DFT results

| Formula | Symmetry | System | Theory | Remark | Result |
|---|---|---|---|---|---|
| isolated neutral Al–Sn atom pair | - | lowest electronic state found, the interaction energy over the bare nuclei's repulsion | scalar-relativistic r2SCAN | not checked against measurements | Coulomb screening factor for atoms 0.2 Å apart 0.245; Coulomb screening factor for atoms 0.25 Å apart 0.189; Coulomb screening factor for atoms 0.3 Å apart 0.151; Coulomb screening factor for atoms 0.35 Å apart 0.122; Coulomb screening factor for atoms 0.45 Å apart 0.0801; Coulomb screening factor for atoms 0.5 Å apart 0.0656 |
| complexation of aqueous [Si(OH)4] by C6H8O7 to form [Si(C6H6O7)(OH)2(H2O)] with loss of H2O | - | ligand, in any protonation state: citrate | PBE0-D3(BJ)/SMD//B3LYP-D4 with 12 explicit outer waters | not checked against measurements, and ωB97M-V/SMD's mean absolute error on binding constants is 1.8 log units | decimal logarithm of the equilibrium constant K at 25 °C -0.2 |
| reaction Mo(N(CH3)2)4* → Mo(N(CH3)2)3* + N(CH3)2* on Si-terminated tetragonal MoSi2(112) precovered with 6.1 Cl per nm² | - | 1.65 nm² cell | optB88-vdW//rev-vdW-DF2 | the same calculation in rev-vdW-DF2 missed its lab check on clean surfaces' barriers; the surface itself rearranges; includes a transfer of charge that depends on the cell, and is probably overstated; the layer rearranges into a higher form than its reference, and a lower one may exist; the search may have missed a lower arrangement of the layer; may include a further rebuilding of the surface | barrier height from the adsorbed reactant to the transition state 1.96 eV |
| isolated Si adatom on Ir(111) | - | - | r2SCAN+rVV10 | - | distance to the closest Ir atom at the energetically most favorable site 2.35 Å; vertical distance above the outermost atom of the clean surface, at the minimum-energy site 1.74 Å; QTAIM (Bader) charge at the minimum-energy site 1.11 e; abs(m_s) of the adatom from Hirshfeld partitioning, lowest-energy adsorption site 0.00 μB; ΔE(hcp − fcc) -0.065 eV |
| intrinsic stacking fault parallel to (111) in randomly alloyed cubic (zinc-blende) GaAs0.75Sb0.25 | - | without segregation | r2SCAN meta-GGA | this method missed its lab check | excess energy of the fault per unit area 49.4 mJ/m² |
| Au | Fm-3m | Sb on Au's site | RPBE + defect scattering theory | - | specific residual resistivity (dilute limit) 6.84 μΩ cm per at.% |
| gas-phase reaction GaH2(NEt2) → GaH2 + NEt2 | - | - | ωB97M(2)//PBE0-D3(BJ) | not checked against measurements | BDE_298 342.2 kJ/mol |
| AlN(0001), with NH2 on three in four of the top Al atoms and NH3 on the rest, carrying the product of N-H* + MoOCl4 → N-MoOCl3* + HCl | - | reaction MoOCl3* + H2 → MoHCl3(OH)*, 1.00 nm² cell, gas at 10 Pa | transition-state theory on r2SCAN+rVV10 | not checked against measurements; the polar slab has an unscreened field; the precursor's own reaction is doubtful; the product can fall back, so it assumes a further step that takes 1 s; the reference surface relaxed to a lower form; with estimated vibrations | log10 of the site-normalized net reaction rate in s⁻¹ at 150 °C, with competing channels neglected -20.8; log10 of the site-normalized net reaction rate in s⁻¹ at 250 °C, with competing channels neglected -17.8; log10 of the site-normalized net reaction rate in s⁻¹ at 350 °C, with competing channels neglected -16.8; log10 of the site-normalized net reaction rate in s⁻¹ at 450 °C, with competing channels neglected -16.1 |
| Si(100)-(2×1), with one Br on each dimer atom | - | one impact of a neutral 50 eV Ar atom, incident along the normal, aimed at a point 0.1 Å from the highest atom, which is Br, on a line that passes 0.10 Å from Br 2.1 Å above the top and 0.70 Å from Si at the top, slab at 0 K, depths below the host's highest atom, negative above it | r2SCAN molecular dynamics | one trajectory, not a mean | projectile kinetic energy E_k at time 43.5 fs 8.24 eV |
| anatase-type TiO2 containing 1 interstitial H and 1 Ti-site Al for every 8 formula units | - | lowest arrangement found, stress-free, space group P1, the ideal anatase cell's axes a ≤ b | r2SCAN+rVV10 | not checked against measurements; includes local shifts around the defects | mean polar displacement Δ_Ti along a 0.020 Å; average Ti polar off-centering along b 0.017 Å; average polar shift of Ti in the c direction 0.035 Å; ionic polarization calculated from formal charges 5.1 μC cm⁻² |
| splitting of chemisorbed CH3OH into adsorbed CH2OH and a hydrogen adatom on Al-terminated Al3Ta(110) | - | - | harmonic transition-state theory on RPBE//rev-vdW-DF2 | a lower minimum than the products' lies just after the saddle | base-10 logarithm of the per-site reverse rate constant in s⁻¹ at 300 °C and unit coverages 1.9 |
| gaseous HfI(NMe2)3 | - | name: tris(dimethylamido)iodohafnium | binary-encounter-Bethe (BEB) theory on Hartree-Fock orbitals with an ωB97M-V threshold | not checked against measurements; Hartree-Fock's electronic state may differ from DFT's | maximum total electron-impact ionization cross section 32.4 Å²; electron energy at the ionization cross section maximum 71 eV |
| amorphous indium gallium zinc oxide with an atomic ratio of In:Ga:Zn = 3:1:1 | - | O atom (bonded to 4 In; 2.76 Å from the defect) at interstitial H (charge -1; as H on metal; nearest metals In at 1.9 Å, In at 2.1 Å, In at 2.9 Å, In at 3.2 Å and In at 3.7 Å) | LAK on r2SCAN geometries | such values missed their lab check; a learned potential made the glass; usually not the lowest form at this charge; includes a lasting rearrangement of the glass | ¹⁷O quadrupolar coupling constant C_Q -2.01 MHz |
| Ruddlesden-Popper Ba2HfO4 | - | (001) film at +2% biaxial strain, space group I4/mmm | HSE06 on r2SCAN+rVV10 geometries | not checked against measurements; functionals give different space groups | computed bandgap energy 4.9 eV |
| titanium disilicide | Cmcm | free-standing 0.55 nm diameter [100] nanowire, 6 atoms per repeat, as Ti2Si4 | r2SCAN meta-GGA | magnetic here, unlike the bulk, perhaps spuriously | max. site magnetic moment 0.54 μB; minimum local magnetic moment (negative if antiparallel to the largest) -0.11 μB; sum of local magnetic moments per 6-atom cell 0.55 μB |
| amorphous In-Ga-Zn oxide (In:Ga:Zn = 2:3:1) | - | 19 O atoms (those within 4 Å of the defect) at an O vacancy holding one H (charge -1; as H on metal; the missing O was bonded to 1 In, 2 Ga and 1 Zn; nearest metals Zn at 1.5 Å, Ga at 1.8 Å, Ga at 2.1 Å, Zn at 2.6 Å and In at 3.6 Å) | r2SCAN meta-GGA | not checked against measurements; a learned potential made the glass; metals trap two of the electrons, and in HSE06 such forms are almost never as stable as charge +1; without the cell's charged background, about 0.2 eV higher per unit of positive charge | average initial-state O 1s BE shift vs. the same atoms in the defect-free cell -0.07 eV |
| Al-Ta co-doped m-Hf0.5Zr0.5O2 (P21/c), 6.25 cat% Al and 6.25 cat% Ta | - | stress-free, one quasi-random Hf14Zr14Al2Ta2O64 cell | r2SCAN+rVV10 | - | effective coordination number of Ta 6.6; mean bond length at Ta sites 2.038 Å; effective coordination number of O 3.3; mean bond length at O sites 2.110 Å |
| Sc_Al + V_N complex at the (10-10)-plane 180° domain wall in wurtzite AlN | - | the zigzag inversion boundary IDB*, charge +1, defect at (0.333, 0.667, 0) and (0.333, 0.667, -0.5) of the non-polar parent's cell, one defect per 93 Å² of wall, wall moving held flat | LDA on r2SCAN+rVV10 geometries | not checked against measurements; uncorrected for its images' field, which can attract the wall | activation energy of the single wall step that crosses the defect, taken in the easier direction 2.874 eV; barrier to the wall stepping through the defect in the less favorable direction 3.194 eV; overall migration barrier of the domain wall past the defect in the easier direction 3.281 eV; E_a for domain-wall motion past the defect (overall, hard direction) 3.465 eV |
| Rh2Al5 | P63/mmc | - | RPBE//rev-vdW-DF2 | - | enthalpy of formation at 298 K (harmonic approximation) -0.726 eV atom⁻¹ |
| bare Si0.5Ge0.5(100) in the p(2×2) buckled-dimer reconstruction | - | reaction GeH4 → GeH3* + H*, 1.22 nm² cell, gas at 10 Pa | transition-state theory on rev-vdW-DF2//r2SCAN+rVV10 | this method missed its lab check on sticking probabilities; a by-product's leaving isn't counted; a lower path may exist; one random arrangement of the alloy; the product can fall back, so it assumes a further step that takes 1 s | log10 of the site-normalized net reaction rate in s⁻¹ at 150 °C, with competing channels neglected 1.3; log10 of the site-normalized net reaction rate in s⁻¹ at 250 °C, with competing channels neglected 1.3; log10 of the site-normalized net reaction rate in s⁻¹ at 350 °C, with competing channels neglected 0.8; log10 of the site-normalized net reaction rate in s⁻¹ at 450 °C, with competing channels neglected -0.7 |
| hydroxylated (-111) face of monoclinic-phase HfO2 with singly coordinated OH at 2.3 nm⁻² and bridging OH at 2.3 nm⁻² | - | band of the bend of OH bonded to Hf (mixed with the torsion of OH bonded to Hf; the lower in wavenumber of 2 such; one mode per cell) at the reacting site after the step Mo(CO)6 → Mo(CO)5* + CO, 1.3 nm² cell | DFT (PBEsol) | not checked against measurements; the product may have lower forms; less sure, as it couples to atoms that were held | surface-normal component of the infrared intensity per cell 6.3 km/mol |
| amorphous indium gallium zinc oxide with an atomic ratio of In:Ga:Zn = 1:4:1 | - | O atom (bonded to 1 In and 3 Ga; to 1 In and 2 Ga without the defect; 2.48 Å from the defect) at an O vacancy holding one H (charge -1; as H on metal; the missing O was bonded to 3 Ga; nearest metals Ga at 1.5 Å, Ga at 1.6 Å, Ga at 2.1 Å, Ga at 2.7 Å and Ga at 3.4 Å) | LAK on r2SCAN geometries | such values missed their lab check; a learned potential made the glass; metals trap two of the electrons, and in HSE06 such forms are almost never as stable as charge +1 | ¹⁷O quadrupolar coupling constant C_Q 3.11 MHz |
| gas-phase reaction HfCl3(OiPr) → HfCl3(OH) + propene | - | - | transition-state theory on CCSD(T)//PBE0-D3(BJ) | not checked against measurements | lg(k∞/s⁻¹) at T = 200 °C -13.4; lg(k∞/s⁻¹) at T = 300 °C -8.7; lg(k∞/s⁻¹) at T = 400 °C -5.3 |
| pristine MgO (100) facet | - | surface Mg atom (bonded to 5 O, and to O of the adsorbate; 0.1 Å above the adsorbate-free surface's top heavy atom) beside intact adsorbed MeOH, coverage 0.71 per nm² | r2SCAN ΔSCF on r2SCAN+rVV10 geometries | its calibration, in a metal, may not carry over | Mg 2p3/2 BE (vs. E_vac of the adsorbate-free surface, one-point calibration to experiment) 53.73 eV |